DFT results

Pt<sub>2</sub>LaSrP<sub>2</sub> (P-3m1) by PBEsol → density of states within about 0.2 eV of the Fermi level 0.222 states/eV per atom, shear modulus (Hill average) 45.92 GPa, Young's modulus (Hill average) 120.3 GPa, elastic constant C11 207.7 GPa, elastic constant C12 112.5 GPa, elastic constant C13 56.78 GPa
PtRh<sub>2</sub>Ru (I4/mmm) by LDA → density of states within about 0.2 eV of the Fermi level 1.141 states/eV per atom, mean Fermi velocity 4.624 10⁵ m/s
Mo<sub>2</sub>Ti<sub>3</sub>, film with its surfaces parallel to the (0001) planes, approx. thickness: 9 Å, orientation: {111} (parent cubic basis), substitution: Mn for outermost Ti by PBEsol → density of states within about 0.2 eV of the Fermi level 0.929 states/eV per atom
PdHg (P213), (001) surface, 10.4 Å film by v2-sregTM → density of states within about 0.2 eV of the Fermi level 0.321 states/eV per atom